Crystal  Space group  System  Theory  Result  expt.
InO5RhTi  #160  -  DFT-r2SCAN  density 6.02 g/cm³; energy above competing phases 241 meV/atom; cohesive energy 5.21 eV/atom; states at Fermi level 0.19 per eV per atom  -
BiIrO6Sc  #18  -  r²SCAN+rVV10  net magnetic moment 0.00 μB/atom  -
Cd3Fe7GaMnS16  #5  -  DFT-HSE06  calculated band gap 2.03 eV  -
(10-2)-oriented Rh2Sb3Y3 surface  #11  -  DFT-r2SCAN  work function 3.24 eV  -
(210)-oriented Cr4FeNaS8 surface  #216  -  DFT-r2SCAN  surface energy 0.63 J/m2  -
(110)-oriented HfSb surface  #198  -  DFT-r2SCAN  work function 4.54 eV  -
CuIr2O5  #10  -  DFT-r2SCAN  net magnetic moment 0.00 μB/atom  -
ZrTiCr2Ge2  Pmc21  -  DFT-r2SCAN  calculated band gap 0.00 eV  -
IrO6V2  #150  -  DFT-r2SCAN  density 7.36 g/cm³; energy above competing phases 55 meV/atom; cohesive energy 5.76 eV/atom; states at Fermi level 0.20 per eV per atom  -
SnNb2Se4  R-3m  no spin  r²SCAN+rVV10  volume 22.7 Å³/atom  -
IrPtSnSiSb  P-3m1  -  r²SCAN+rVV10  net magnetic moment 0.00 μB/atom  -
C2CrGaMnNb  #187  -  DFT-PBEsol  bulk modulus 198 GPa  -
BN5Si3  #174  -  DFT-r2SCAN  formation energy -1.17 eV/atom  -
Ge2ScZn2  #194  NM calculation  DFT-r2SCAN  density 5.65 g/cm³; cohesive energy 3.22 eV/atom; states at Fermi level 0.488 per eV per atom  -
Nb3Mn3GeSiB  P-6  -  DFT-PBEsol  largest atomic moment 0.87 μB; magnetisation 0.02 T; size of the spin polarisation at Fermi level 18 %; lead of parallel spins over the best other order -7 meV per magnetic atom  -
MgNPS2  #132  -  r²SCAN+rVV10  density 2.21 g/cm³; energy above competing phases 321 meV/atom; cohesive energy 3.92 eV/atom  -
AlEr2InLa2Mg2  #115  -  DFT-r2SCAN  formation energy -0.34 eV/atom  -
SrScF5  C2/c  -  DFT-r2SCAN  formation energy -4.26 eV/atom  -
Sr6Ge  P-31m  -  DFT-r2SCAN  density 2.71 g/cm³; cohesive energy 2.27 eV/atom; states at Fermi level 0.25 per eV per atom  -
Mn4PtRh3  #166  -  DFT-r2SCAN  largest atomic moment 3.95 μB; magnetisation 0.00 T; size of the spin polarisation at Fermi level 0.00 %; lead of parallel spins over the best other order -27 meV per magnetic atom  -
AsLi5O  #12  -  r²SCAN+rVV10  net magnetic moment 0.00 μB/atom  -
GeO2  C2/m  -  DFT-r2SCAN  bulk modulus 125 GPa  GeO2 (rutile, P42/mnm): bulk modulus = 265 GPa
LiFe6Ge4  R-3m  -  DFT-r2SCAN  density 7.27 g/cm³; energy above competing phases 0 meV/atom; cohesive energy 4.21 eV/atom; states at Fermi level 0.34 per eV per atom  LiFe6Ge4 (monoclinic, C2/m): density = 7.1 g/cm³ (directly measured, not X-ray density)
(110)-oriented Al3CoCr4 surface  #123  -  DFT-r2SCAN  work function 4.80 eV  -